Calculated properties

SrLaAg2Ga2 [P-3m1], +2.4% uniaxial strain along [11-20], other dimensions held by r²SCAN (remark: doubtful: the k-mesh, or the interpolation on it, may be too coarse; without LO-TO splitting) → maximum zone-center phonon frequency (no LO-TO splitting) 152 cm-1
Sc5Ga3N8 [Pmmm, #47] by OFR2 → calculated minimum direct band gap 0.820 eV
V3Te2 [I4/mmm, #139] by rVV10 → bulk modulus K 59 GPa
Ti2ZnGe [I4/mmm, #139] by MACE-MPA-0 (machine-learned potential) → volume 15 A^3/atom